Computed values

harmonic transition-state theory on r2SCAN+rVV10//rev-vdW-DF2 run on reaction Mo(N(CH3)2)2* + H* → Mo(N(CH3)2)* + HN(CH3)2* on Mo(111) (remark: the same calculation in rev-vdW-DF2 missed its lab check on barriers; a lower minimum lies just before the saddle) finished: common logarithm of the rate constant of the forward reaction in s⁻¹ per site, at 200 °C and unit coverages = -2.6, common logarithm of the rate constant of the forward reaction in s⁻¹ per site, at 300 °C and unit coverages = 0.3, common logarithm of the rate constant of the forward reaction in s⁻¹ per site, at 400 °C and unit coverages = 2.4
harmonic transition-state theory on optB88-vdW//rev-vdW-DF2 run on dissociation of adsorbed N2O into adsorbed N2 and O on Ru(0001) (remark: the same calculation in rev-vdW-DF2 missed its lab check on barriers) finished: lg(k_fwd/s⁻¹) at 200 °C = 12.1, lg(k_fwd/s⁻¹) at 300 °C = 12.2, lg(k_fwd/s⁻¹) at 400 °C = 12.2, log10 of the backward rate constant in site⁻¹ s⁻¹ at 300 °C and unit coverages = -14.4, log10 of the reactive sticking coefficient at 300 °C = 0.0